Calculated properties

HfO2 in the tetragonal P42/nmc structure with Gd replacing 6.25% of the cations, charge-balanced by vacancies on 1.56% of the O sites, in-plane lattice fixed to the polar phase's (111) plane at +1% biaxial strain, most stable orientation of this phase, one Hf30Gd2O63 special quasirandom structure | r2SCAN+rVV10 (remark: the tetragonal cell is distorted, and is tetragonal only on average) | mean Born effective charge of Gd: 4.01 e | mean Born effective charge of Hf: 5.20 e | mean Born effective charge of O: -2.60 e